Simulation summary

chalcopyrite MgSnAs<sub>2</sub> (I-42d, No. 122), As vacancy (VAs)
functional: r2SCAN+rVV10 with HSE06 band edges
unpaired electrons (charge +1): 0.00
unpaired electrons (charge 0): 1
unpaired electrons (charge -1): 0.00

triclinic Ba<sub>3</sub>SrSb<sub>2</sub>O<sub>9</sub> (P-1, No. 2), Sr vacancy (VSr), Wyck. 1b, frac. coords. 0 0 0.5
functional: r2SCAN with HSE06 band edges
unpaired electrons (charge -2): 0.00

monoclinic NaCaSiO<sub>3</sub>(OH) (P2<sub>1</sub>, No. 4), Na vacancy (VNa)
functional: r2SCAN with HSE06 band edges
remark: further charges may be stable
unpaired electrons (charge 0): 1
unpaired electrons (charge -1): 0.00

orthorhombic boron (B) (Pnnm, No. 58), interstitial B (B<sub>i</sub>)
functional: r2SCAN with HSE06 band edges
remark: further charges may be stable
unpaired electrons (charge +3): 0.00
unpaired electrons (charge +2): 1
unpaired electrons (charge +1): 0.00

B-type scandium oxide (C2/m, No. 12), F at the O position (FO), Wyckoff site 4i, x = 0.03, y = 0, z = 0.66
functional: r2SCAN with HSE06 band edges
remark: further charges may be stable
unpaired electrons (charge +1): 0.00
unpaired electrons (charge 0): 1

Bi3Al5O12 (Ia-3d), Pb on Bi's site
functional: r2SCAN with HSE06 band edges
unpaired electrons (charge +1): 0.00
unpaired electrons (charge 0): 1
unpaired electrons (charge -1): 0.00

tetragonal ordered AlSb<sub>0.5</sub>As<sub>0.5</sub> (I-42d, No. 122), As vacancy (VAs)
functional: r2SCAN+rVV10 with HSE06 band edges
unpaired electrons (charge +1): 0.00
unpaired electrons (charge 0): 1
unpaired electrons (charge -1): 0.00

monoclinic dibismuth trimolybdenum dodecaoxide (Bi<sub>2</sub>Mo<sub>3</sub>O<sub>12</sub>) (P2<sub>1</sub>/c, No. 14), Bi vacancy (VBi), Wyckoff 4e, x = 0.09, y = 0.13, z = 0.42
functional: r2SCAN with HSE06 band edges
remark: further charges may be stable
unpaired electrons (charge +3): 0.00
unpaired electrons (charge +2): 1
unpaired electrons (charge +1): 2
unpaired electrons (charge -3): 0.00

monoclinic platinum triiodide (PtI<sub>3</sub>) (C2/c, No. 15), O at the I position (OI), Wyck. 8f, x/a = 0.14, y/b = 0.1, z/c = 0.12
functional: r2SCAN+rVV10 with HSE06 band edges
unpaired electrons (charge 0): 1
unpaired electrons (charge -1): 0.00

monoclinic Ag<sub>2</sub>CdGeTe<sub>3</sub>Se (Cm, No. 8), Ge vacancy (VGe)
functional: r2SCAN+rVV10 with HSE06 band edges
unpaired electrons (charge +2): 0.00
unpaired electrons (charge 0): 0.00
unpaired electrons (charge -1): 1

chalcopyrite GaAs<sub>0.5</sub>P<sub>0.5</sub>, As antisite on the Ga site (AsGa)
functional: r2SCAN with HSE06 band edges
unpaired electrons (charge +2): 0.00
unpaired electrons (charge +1): 1
unpaired electrons (charge 0): 0.00
unpaired electrons (charge -1): 1
unpaired electrons (charge -2): 0.00

zircon-type ScPO4 (I41/amd), Mn on Sc's site
functional: r2SCAN with HSE06 band edges
unpaired electrons (charge +1): 3
unpaired electrons (charge 0): 4
unpaired electrons (charge -1): 5

LiBa2ReN4 (P21/m), interstitial N
functional: r2SCAN with HSE06 band edges
unpaired electrons (charge +1): 0.00
unpaired electrons (charge 0): 1
unpaired electrons (charge -1): 0.00

SrSnV2O8 (C2/c), Sn vacancy
functional: r2SCAN with HSE06 band edges
remark: further charges may be stable
unpaired electrons (charge +3): 1
unpaired electrons (charge +2): 0.00
unpaired electrons (charge +1): 1
unpaired electrons (charge 0): 0.00
unpaired electrons (charge -1): 1
unpaired electrons (charge -2): 0.00

cubic hafnium(IV) nitride, Nb at the Hf position (NbHf)
functional: r2SCAN with HSE06 band edges
unpaired electrons (charge +1): 0.00
unpaired electrons (charge 0): 1

orthorhombic indium titanate (In<sub>2</sub>TiO<sub>5</sub>) (Pnma, No. 62), interstitial O (O<sub>i</sub>)
functional: r2SCAN with HSE06 band edges
unpaired electrons (charge +2): 0.00
unpaired electrons (charge +1): 1
unpaired electrons (charge 0): 0.00
unpaired electrons (charge -2): 0.00